r2SCAN run on Sr2Pb(001) surface (Pnma, no. 62), slab thickness = 10.1 Å finished: ionization energy = 2.61 eV
r²SCAN+D3(BJ)-ATM run on wurtzite ZnSe (P6_3mc, no. 186), Zr on the Zn site, sublattice concentration 1/24 (remark: doubtful: the moment doesn't fit the electron count, so bands are partly filled on this k-mesh) finished: calculated widest band gap in the vicinity of the Fermi level = 1.997 eV, calculated HOMO-LUMO energy gap ΔEHL = 0.000 eV [measured: undoped ZnSe (wurtzite, P63mc): band gap = 2.8 eV]
OFR2 run on BeHgZnS3(100) surface (Imm2, no. 44), slab thickness = 7.4 Å finished: calculated band gap Eg = 1.43 eV
PBEsol+DMFT run on VTa3NbC5 (R3m, no. 160), Mo on the Ta site (site 3 of 3), with 11.1% molybdenum finished: long-time d-shell moment in the paramagnet (maximum over sites) = 0.203 Bohr magnetons, largest unscreened (instantaneous) d-shell local moment = 1.773 Bohr magnetons